DFT results

Crystal; Space group; System; Functional; Result
InSb3Se4Te2; -; two-dimensional (2D) nanosheet, fixed BiSb3Se4Te2 cell; GGA-PBEsol; "mean NN distance 2.827 Å; thickness d from the bottommost to the topmost atom 6.976 Å; ⟨d_NN⟩ (In site, 6-fold coordination) 2.909 Å"
AsBr4Li; C2/m; -; PBE+D3(BJ); volume per atom 26.2 Å³ per atom
cubic antiperovskite ClNa3O; -; biaxially strained by -2% in the (001) plane; DFT-LDA; "mean high-frequency relative permittivity 2.971; long-wavelength refractive index n_∞ averaged over polarisation directions 1.724; extraordinary minus ordinary refractive index 0.006"
Cs2RbAsBr6; Fm-3m; +1.5% biaxial strain in the (001) plane, other dimensions held; GGA-PBEsol; "hole effective mass (harmonic mean over directions) 1.082 m_0; E_strained − E_unstrained 1.936 meV atom⁻¹; ⟨σ_∥⟩ (tension positive) 0.553 GPa"
Mo2ReS8Ta; P2/m; -; r²SCAN; electronic density of states near the Fermi level (within about 0.4 eV) 0.564 states/eV per atom
Se4SnTa; -; two-dimensional (2D) nanosheet; GGA-PBEsol; "a-axis length 3.589 Å; lattice parameter b 12.94 Å; mean NN distance 2.623 Å; thickness d from the bottommost to the topmost atom 3.449 Å; shortest Ta–neighbor distance in the first coordination shell 2.572 Å; distance from tantalum to the furthest atom in its first coordination sphere 2.624 Å"
HfTi4Se10; P-3m1; +1.5% uniaxial strain along [1-100]; PBE+D3(BJ); avg. transverse strain ε_T -0.294 %
MoReTe4; P-6m2; at 6 GPa; rev-vdW-DF2; electronic density of states near the Fermi level (within about 0.2 eV) 0.609 states/eV per atom